Calculated properties

formula & case & method & remark & O-H(surf)···N hydrogen bond length (shortest, H···N) [Å] & largest change in d(Si–N) from the free to the adsorbed molecule [Å] & largest change in d(C–N) from the free to the adsorbed molecule [Å] \\
\hline
SiMe3(NMe2) adsorbed on α-cristobalite SiO2(101) with 2.4 OSiMe3 and 2.4 OH per nm² & coverage 0.61 per nm², intact & r²SCAN+rVV10 & one of several forms of this termination & 1.74 & 0.040 & 0.021 \\